Simulation summary

The N–Ti complex (N_O–Ti_Hf) in hafnium zirconium oxide (HfZrO4) (space group Pc) (polar orthorhombic phase, Hf and Zr in alternate (001) planes, charge 0, spin 1/2, on the O site with 2 Hf and 1 Zr at a mean 2.11 Å, about C1 symmetry, nucleus: Hf with 6 O at 2.03 to 2.27 Å and 1 N at 2.26 Å, 2.26 Å from the atom with the most spin) was studied in HSE06 (remark: hardly checked against measurements for such a metal; this charge is never the stable one; the isotropic part lacks core polarization), where its Hf-177 isotropic HFCC equals -15.2 MHz and its dipolar ¹⁷⁷Hf hyperfine coupling constant T (A∥ = a_iso + 2T) equals -0.50 MHz.
Within DD-PBE0 on HSE06 geometries, the In–In complex (In_Hf–In_Hf) in monoclinic HfO2 (charge -1, spin 1/2, about C1 symmetry, nucleus: Hf with 7 O at 2.04 to 2.22 Å, 2.12 Å from the atom with the most spin) (remark: this charge is never the stable one; the isotropic part lacks core polarization) is found to have a Hf-177 isotropic HFCC of -19.7 MHz and a dipolar ¹⁷⁷Hf hyperfine coupling constant T (A∥ = a_iso + 2T) of -0.73 MHz.
Hf-site vanadium in zircon-type HfSiO4 (charge 0, spin 1/2, about D2d symmetry, nucleus: Hf with 8 O at 2.11 to 2.27 Å, 3.58 Å from the atom with the most spin, mean of 4 alike) was studied in HSE06 (remark: hardly checked against measurements for such a metal; the isotropic part lacks core polarization), where its Hf-177 isotropic HFCC equals 1.30 MHz and its dipolar ¹⁷⁷Hf hyperfine coupling constant T (A∥ = a_iso + 2T) equals -0.16 MHz.